Calculated properties

Q: What does rev-vdW-DF2//r2SCAN+rVV10 give for the reaction O-H* + Hf(MeCp)2Me(OMe) → O-Hf(MeCp)2(OMe)* + CH4 (Hf(MeCp)2Me(OMe) = methoxo(methyl)bis(methylcyclopentadienyl)hafnium) at a full inhibitor layer of bis(dimethylamino)dimethylsilane (bound by SiMe2(NMe2)2 + H* → SiC4H12N* + C2H7N; 2.1 per nm²) on a-SiO2 slab with 4.1 surface OH per nm² (1.45 nm² supercell) (remark: not checked against measurements; one patch of a glass that a learned potential made; the slab has a lower form)?
A: The transition-state energy (relative to the separated reactants) is 0.66 eV, the activation barrier (from the adsorbed state) is 1.54 eV, the shift of the transition-state energy by the inhibitor (inhibited less uninhibited surface, each at its best site) is 1.38 eV, the reaction energy (from the separated reactants to the adsorbed products) is 0.07 eV and the reaction energy (from the separated reactants to the separated products) is -0.75 eV.

Q: What does r2SCAN+rVV10//rev-vdW-DF2 give for Mo(NH3)(CO)3* dissociation to Mo(CO)3* + NH3* on β-Mo2N(001) (Mo/N termination) (remark: this method puts whole depositions too far uphill; the program warned about an electronic state)?
A: The reaction energy (each species adsorbed separately) is 0.21 eV.

Task: estimate the HSE06 on r2SCAN geometries result for a Ga atom (neighbours O at 1.81, 1.88, 1.88 and 1.91 Å; nearest metal Ga at 3.08 Å; 4.9 Å from the defect) at an O vacancy (charge +1; the missing O was bonded to 3 Ga; nearest metals Ga at 1.7 Å, Ga at 1.9 Å, Ga at 2.6 Å, Zn at 3.4 Å and Ga at 3.4 Å) in a-InGaZnO (In:Ga:Zn = 1:4:1) (remark: not checked against measurements; a learned potential made the glass; this method's Ga and In couplings were 30 to 70% too small in two measured radicals; the isotropic part lacks core polarization; this form is never the stable one in HSE06).
Answer: isotropic ⁶⁹Ga hyperfine coupling 21.2 MHz, principal ⁶⁹Ga hyperfine value (smallest in size) 19.9 MHz, principal ⁶⁹Ga hyperfine value (middle in size) 20.1 MHz and principal ⁶⁹Ga hyperfine value (largest in size) 23.4 MHz

Q: What does PBEsol on r2SCAN+rVV10 geometries give for perovskite BaSnO3 ((001) film at 0% biaxial strain, space group Pm-3m, pseudocubic axes a ≤ b) (remark: this method missed its lab check)?
A: The optical permittivity along a is 4.95, the optical permittivity along b is 4.95 and the optical permittivity along c is 4.95.

Q: What does rev-vdW-DF2 give for CHC adsorbed on Al/Rh-terminated RhAl(110) (surface cell area 1.01 nm²) (remark: the surface itself rearranges; lies above a mixture of thinner and denser layers in rev-vdW-DF2)?
A: The work function (9.9 per nm²) is 3.70 eV and the mean Bader charge per adsorbate (9.9 per nm²) is -0.78 e.

Q: What does HISS give for a singly coordinated O bonded to one Hf near the a-HfO2/monolayer WS2 interface (1.4 Å into the amorphous HfO2 from interface 1, total charge 0, reaction: O-H + H′2 → O-H′ + HH′) (remark: one path at one site in one model; not checked against measurements)?
A: The forward barrier is 1.82 eV, the reverse barrier is 1.75 eV and the reaction energy (final less initial state) is 0.07 eV.

Task: estimate the DFT (r2SCAN) result for a Sb atom occupying a Si lattice site in β-Si3N4 (P63/m) (defect charge of +1).
Answer: on-site force constant of Sb (softest direction) 33.7 eV/Å², on-site force constant of Sb (intermediate direction) 40.5 eV/Å² and on-site force constant of Sb (stiffest direction) 45.2 eV/Å²

Q: What does r2SCAN+rVV10 give for an initially bare In2O3(111) slab in the bixbyite structure with 0.6 O/nm² removed and 2 Cl added in place of each (1.78 nm² surface cell)?
A: The number of broken back bonds in the cell is 0.0.

Q: What does LAK on r2SCAN geometries give for a Zn atom (bonded to 4 O; to 5 O without the defect; 3.36 Å from the defect) at an O vacancy (charge 0; the missing O was bonded to 1 In and 2 Ga; nearest metals In at 1.6 Å, Ga at 1.7 Å, Ga at 2.9 Å, In at 3.1 Å and Zn at 3.4 Å) in a-InGaZnO (In:Ga:Zn = 1:2:1) (remark: such values missed their lab check; a learned potential made the glass; includes a lasting rearrangement of the glass; the sign means little, as η is near 1)?
A: The quadrupole coupling C_Q of ⁶⁷Zn is 35.5 MHz.

Task: estimate the RPBE//rev-vdW-DF2 result for the reaction Ti(CH2)* → Ti* + CH2* on Al-terminated γ-TiAl(110) (remark: this method puts whole depositions too far uphill).
Answer: reaction energy (each species adsorbed separately) 0.38 eV

Task: estimate the CCSD(T)//ωB97X-D3(BJ) result for the gas-phase dissociative electron attachment e⁻ + SiMeI → SiMe⁻ + I (remark: not checked against measurements).
Answer: thermochemical threshold energy at 0 K 2.18 eV

Q: What does r2SCAN+rVV10 give for a shorted SrMoO3(001)/KNbO3(001)/SrMoO3(001) MFM stack (tetragonal P4mm ferroelectric, SrO electrode termination) (17 cation planes thick, ending in NbO2, cubic perovskite SrMoO3 strained to fit the film, abrupt single-domain model, planes counted from the interface that the polarization points away from) (remark: not checked against measurements)?
A: The out-of-plane polar cation-anion offset in cation plane 13 is -0.08 Å, the out-of-plane polar cation-anion offset in cation plane 14 is -0.07 Å, the out-of-plane polar cation-anion offset in cation plane 15 is -0.13 Å, the out-of-plane polar cation-anion offset in cation plane 16 is -0.12 Å and the out-of-plane polar cation-anion offset in cation plane 17 is -0.19 Å.

Q: What does B3LYP-D4/C-PCM give for the intermediate in the aqueous oxidation of the Si-H bond of Si(SiH3)(PH2)(OH)-H (a cluster model of silicon with phosphorus) by HO2⁻ (3 further explicit waters, etchant at 1 mol/L, multistep oxidation; at this point: adduct)?
A: The Si-H distance (bond to the leaving group) is 1.494 Å.

Q: What does DFT-PBEsol give for the band of the antisymmetric Mo-O stretch of O bonded to Mo (one mode per cell) at the reacting site after the step Si-H* + MoO2Cl2 → Si-MoO2Cl* + HCl on 4H-SiC(0001) with 1 ML of H atop the surface Si atoms (cell area 1.0 nm²) (remark: the product may have lower forms)?
A: The mean length of the stretching bonds is 1.683 Å.

Task: estimate the B3LYP-D4/C-PCM with no outer waters result for the aqueous [Ir(OH)3(H2O)3]⁺ ion (S = 1/2 state in an octahedral environment).
Answer: highest harmonic wavenumber 3769 cm-1

Q: What does PBE0-D3(BJ)//ωB97X-D3(BJ) give for the gas-phase dipolar dissociation e⁻ + Fe(CO)3 → Fe(CO)2⁻ + CO⁺ + e⁻ (remark: not checked against measurements; a ground state's spin is unsure)?
A: The thermochemical threshold energy at 0 K is 14.45 eV.

Q: What does r2SCAN-D4//ωB97X-D3(BJ) give for the gas-phase dissociative electron attachment e⁻ + AsCl2 → AsCl⁻ + Cl (remark: not checked against measurements)?
A: The thermochemical threshold energy at 0 K is 2.00 eV.

Q: What does PBEsol ΔSCF on r2SCAN+rVV10 geometries give for a C atom (in C6H6N; bonded to H and 2 C, and to Cu of the surface) of the adsorbed product of the step aniline → NHPh* + H* (aniline dissociates at a bond to H) on Cu(111) (clean surface) (1.14 nm⁻² coverage) (remark: its lab check passed, but had no case like this; the product may have lower forms)?
A: The core-level C 1s binding energy (from the Fermi level, calibrated to one measured line) is 284.29 eV.

Task: estimate the scalar-relativistic r2SCAN result for a single gas-phase pair of neutral H and Li atoms (state: lowest found, ratio: interaction energy / unscreened nuclear repulsion energy) (remark: not checked against measurements).
Answer: screening function (0.05 Å apart) 0.801, screening function (0.07 Å apart) 0.732, screening function (0.1 Å apart) 0.641, screening function (0.125 Å apart) 0.578, screening function (0.15 Å apart) 0.523 and screening function (0.2 Å apart) 0.438

Q: What does optB88-vdW//rev-vdW-DF2 give for the decomposition of the NO adsorbate to N and O adatoms on silicon-terminated NiSi2(111) (remark: the same calculation in rev-vdW-DF2 missed its lab check; the surface itself rearranges)?
A: The activation barrier from the adsorbed reactant is 0.35 eV.

Q: What does RPBE at r2SCAN's lattice give for the complex formed by N on a lattice site and a H interstitial defect in Si-I (charge 0, C3v symmetry, local vibrational mode: the 2nd highest of 3, 2-fold degenerate)?
A: The harmonic wavenumber (64-site cell, one k-point) is 666 cm-1.

Task: estimate the ωB97M-V//ωB97X-D3(BJ) result for the gas-phase dissociation Hdmap → (CH3)2NCH2CHCH3 + OH (parent molecule: 1-dimethylamino-2-propanol) (remark: not checked against measurements).
Answer: bond dissociation energy at 0 K 4.12 eV

Task: estimate the rev-vdW-DF2//r2SCAN+rVV10 result for Cl-substituted, OH-terminated amorphous Al2O3 (rearranged, 0.9 OH nm⁻² replaced) (1.11 nm² surface cell) (remark: one patch of a glass that a learned potential made).
Answer: shift of the vacuum level from the unmodified surface (against the potential deep in the slab) 0.30 eV

Task: estimate the B3LYP-D4/C-PCM with no outer waters result for the [Zn(C2H3N3)2(H2O)4]²⁺ complex in water (octahedral, singlet, ligand bound by 2 ring N, protonated at ring N ×2; ligand, in any protonation state: 1,2,4-triazole).
Answer: O-H bond length of the most positive H 0.971 Å, zero-point energy 581.9 kJ/mol and coordination number of Zn 6